Calculated properties

| formula | symmetry | case | method | remark | result | lab value |
|---|---|---|---|---|---|---|
| BaS3Zr | R-3c | - | r2SCAN+D3(BJ)-ATM | doubtful | average electronic part of the relative permittivity 8.364; isotropically averaged refractive index n(λ → ∞) 2.892 | - |
| Ga3GeMg6Si2 | C2 | -2.4% biaxial strain in the (001) plane, other dimensions held | DFT (r2SCAN) | - | average nearest-neighbor distance ⟨dNN⟩ 2.539 angstrom; minimum first-shell distance around Mg 2.630 angstrom; maximum first-shell Mg–neighbour separation r_max 2.905 angstrom | - |
| Mg7Se2Te5 | R3m | - | hybrid DFT (HSE06) | - | calculated lowest direct bandgap 2.706 eV | - |
| CaMgAgAuCd | C2221 | - | DFT (r2SCAN) | - | electronic density of states near the Fermi level (within about 0.2 eV) 0.466 states/eV per atom | - |
| PdPt3 | I4/mmm | +1.5% biaxial strain in the (001) plane | hybrid DFT (HSE06) | - | electronic density of states near the Fermi level (within about 0.2 eV) 1.169 states/eV per atom; average band velocity magnitude at EF 3.482 10⁵ m/s; ΔE vs. the undeformed cell 0.283 meV atom⁻¹; average in-plane normal stress (+ tensile, − compressive) 0.717 GPa | - |
| CrFeV4 | P4/mmm | - | PET-OMat-S (machine-learned potential) | - | formation enthalpy -0.12 eV atom⁻¹ | - |
| TaRu2Ag | I-4m2 | - | rev-vdW-DF2 | doubtful: it includes the strain energy of another functional's geometry | formation enthalpy 0.16 eV atom⁻¹ | - |
| rhombohedral KIO3 | R3m | - | hybrid DFT (HSE06) | - | calculated lowest direct bandgap 3.921 eV | KIO3 (P1): optical gap = 4.02 eV (single crystal, 298 K, optical absorption edge) |
| AgCaLaY | P4mm | - | DFT (PBEsol) | - | (ρλ)_ab 17.47 10⁻¹⁶ Ω m²; (ρλ)_c 34.90 10⁻¹⁶ Ω m²; Hill-averaged Poisson ratio 0.300; longitudinal wave speed cL in a polycrystal 3.225 km s⁻¹; transverse sound velocity vt of the polycrystalline aggregate 1.723 km s⁻¹; θD^el 185.7 K | - |
| Ba2InZn | P4/mmm | - | LAK | - | atomic volume 39.6 Å³ per atom | - |
| MoZn3 | Pmm2 | - | DFT (PBEsol) | without LO-TO splitting | maximum zone-center phonon frequency (no LO-TO splitting) 261 cm-1 | - |
| Sn6SiC | P3m1 | +1.5% biaxial strain in the (0001) plane | LAK | - | electronic density of states near the Fermi level (within about 0.2 eV) 0.185 states/eV per atom | - |
| AsNb2P | Cm | - | DFT (PBEsol) | - | atomic volume 16.3 Å³ per atom | - |
| MgPbSSe | C2/m | - | r2SCAN+rVV10+SOC | - | hole effective mass mh* harmonically averaged over directions 0.813 m₀ | - |
| AlGe2Sb | I-42d | on the lattice of GaGe2Sb | hybrid DFT (HSE06) | - | calculated lowest direct bandgap 0.947 eV | - |
| P2O2Se | I4/mmm | - | DFT (r2SCAN) | - | formation enthalpy -0.14 eV atom⁻¹ | - |
| HfSiO4 | P4/nbm | - | HISS+SOC | - | calculated lowest direct bandgap 6.714 eV | - |
| MgHfP2 | R-3m | - | hybrid DFT (HSE06) | - | electronic density of states near the Fermi level (within about 0.4 eV) 0.095 states/eV per atom | - |
| GeSi3TiV | C2 | - | hybrid DFT (HSE06) | - | calculated VBM–CBM gap 0.00 eV | - |
| BiGaO3 | Cm | +2% biaxial strain in the (001) plane, other dimensions held | hybrid DFT (HSE06) | - | calculated VBM–CBM gap 3.63 eV | - |
| NO3Sr2Ta | Cmcm | -1.2% biaxial strain in the (010) plane | DFT (PBEsol) | - | softest optical mode frequency at q = 0 (negative if unstable) -75.77 cm-1 | - |
| Ag3La4Pd2Zn3 | Fmm2 | - | DFT (PBEsol) | without LO-TO splitting | maximum zone-center phonon frequency (no LO-TO splitting) 187 cm-1 | - |
| Ag3FTe | R3 | - | DFT (PBEsol) | - | calculated VBM–CBM gap 0.50 eV | - |
| O2SbSc6Ta | Fm-3m | on the lattice of Sc6TaNbO2 | DFT (r2SCAN) | - | softest optical mode frequency at q = 0 (negative if unstable) 72.95 cm-1 | - |